{"compound": "cubic Al4Sb3As", "space_group": "P-43m", "system": "Te dopant on a Sb site, 1 in 12", "method": "LAK", "remark": "doubtful: it includes the strain energy of another functional's geometry", "energy of substitution [eV]": 0.85}
{"compound": "ZrN", "space_group": "P-3m1", "system": "S substituting for N, 1 in 18", "method": "GGA-PBEsol", "energy of substitution [eV]": 1.49}
{"compound": "WMoS3Se", "space_group": "P3m1", "system": "Bi substituting for Se, 1 in 4", "method": "LDA", "remark": "doubtful: it includes the strain energy of another functional's geometry", "energy of substitution [eV]": 2.16}
{"compound": "monoclinic In3Ga3Se2Te4", "space_group": "Cm", "system": "Sb dopant on a Te site (site 2 of 4), 1 in 12", "method": "LDA", "remark": "doubtful: it includes the strain energy of another functional's geometry", "energy of substitution [eV]": 1.24}
{"compound": "trigonal GaAl3N4", "space_group": "P3m1", "system": "In dopant on a Ga site, 1 in 4", "method": "revPBE", "remark": "doubtful: it includes the strain energy of another functional's geometry", "energy of substitution [eV]": 1.97}
{"compound": "orthorhombic W2S3Se", "space_group": "Pmm2", "system": "Re dopant on a W site (site 3 of 4), 1 in 8", "method": "PET-OMat-S (machine-learned potential)", "remark": "doubtful: it includes the strain energy of another functional's geometry", "energy of substitution [eV]": 1.24}
{"compound": "tetragonal Zr2Ge2PCl", "space_group": "P4mm", "system": "N dopant on a P site, 1 in 4", "method": "AM05", "remark": "doubtful: it includes the strain energy of another functional's geometry", "energy of substitution [eV]": 1.57}
{"compound": "tetragonal ZrSnTe", "space_group": "P4/nmm", "system": "Hf dopant on a Zr site, 1 in 8", "method": "SevenNet-0 (machine-learned potential)", "energy of substitution [eV]": 0.37}
{"compound": "tetragonal Cu3PTe4", "space_group": "I-42m", "system": "Zn dopant on a Cu site (site 1 of 2), 1 in 12", "method": "SevenNet-0 (machine-learned potential)", "remark": "doubtful: it relaxed to a cell whose proportions differ from the given one's by over 8%", "energy of substitution [eV]": -0.52}
{"compound": "tetragonal Cd2STe", "space_group": "P-4m2", "system": "As dopant on a Te site, 1 in 8", "method": "LAK", "remark": "doubtful: it includes the strain energy of another functional's geometry", "energy of substitution [eV]": 1.63}
{"compound": "monoclinic Mg2AlIn", "space_group": "P2/m", "system": "Sn dopant on an Al site, 1 in 8", "method": "GGA-PBEsol", "energy of substitution [eV]": -0.45}
{"compound": "Na3Sn", "space_group": "I4/mmm", "system": "In substituting for Sn, 1 in 8", "method": "PET-OMat-S (machine-learned potential)", "energy of substitution [eV]": 0.37}
{"compound": "SiC", "space_group": "P3m1", "system": "N substituting for C (site 3 of 5), 1 in 20", "method": "GGA-PBEsol", "energy of substitution [eV]": -0.70}
{"compound": "rhombohedral HfZrCN", "space_group": "R3m", "system": "Sn dopant on a Zr site, 1 in 7", "method": "r²SCAN", "energy of substitution [eV]": 6.12}
{"compound": "hexagonal Cr3Ge2", "space_group": "P-6m2", "system": "Ga dopant on a Ge site (3-fold site), 1 in 12", "method": "GGA-PBEsol", "energy of substitution [eV]": 0.17}
{"compound": "tetragonal GeSi5N8", "space_group": "I-4", "system": "C dopant on a N site (next to 1 Ge and 2 Si), 1 in 16", "method": "LDA", "remark": "doubtful: it includes the strain energy of another functional's geometry", "energy of substitution [eV]": 3.63}